Calculations on F-43m CdTe(111)B on P-421m BaTe3(100) with r2SCAN+rVV10 yield a smallest cross-interface atomic separation of 2.74 Å.
With r2SCAN+rVV10, we obtain for R-3m HgIn(01-12) on Fd-3m Si(100) a smallest cross-interface atomic separation of 2.57 Å and an interface dipole (ID) of -1.09 eV.
Calculations on Fm-3m Ag(110) on Cmc21 BaMgF4(010) with r2SCAN+rVV10 yield a smallest cross-interface atomic separation of 2.42 Å and an interface dipole (ID) of 0.865 eV.
Calculations on copper aluminum disulfide (110) with a trinickel diselenide (01-12) overlayer with r2SCAN+rVV10 yield a smallest cross-interface atomic separation of 2.27 Å and an interface dipole (ID) of -0.396 eV.
With r2SCAN+rVV10, we obtain for strontium stannate (101) with a NdPt2(100) overlayer, coincidence cell 3 a smallest cross-interface atomic separation of 2.35 Å and an interface dipole (ID) of -0.130 eV.
With r2SCAN+rVV10, we obtain for P63/mmc Ti(0001) on Fm-3m LiI(100), fit 2 a smallest cross-interface atomic separation of 2.80 Å and an interface dipole (ID) of 2.48 eV.
Calculations on MgO2H2(0001) with a titanium nitride (100) overlayer with r2SCAN+rVV10 yield a smallest cross-interface atomic separation of 1.84 Å and an interface dipole (ID) of 1.48 eV.
Calculations on calcium fluoride (110) with a SrHg(110) overlayer with r2SCAN+rVV10 yield a smallest cross-interface atomic separation of 2.58 Å and an interface dipole (ID) of 1.74 eV.
With r2SCAN+rVV10, we obtain for lanthanum zirconate (110) with a bcc tungsten(110) overlayer a smallest cross-interface atomic separation of 1.89 Å and an interface dipole (ID) of 2.04 eV.
Calculations on magnesium oxide (100) with a zirconium ditelluride (0001) overlayer with r2SCAN+rVV10 yield a smallest cross-interface atomic separation of 3.31 Å and an interface dipole (ID) of 0.236 eV.
Calculations on hexagonal gallium nitride (10-10) with a tungsten disilicide (001) overlayer with r2SCAN+rVV10 yield a smallest cross-interface atomic separation of 1.82 Å and an interface dipole (ID) of 0.489 eV.
Calculations on P41212 SiO2(100) on P3121 BeF2(10-10) with r2SCAN+rVV10 yield a smallest cross-interface atomic separation of 1.51 Å.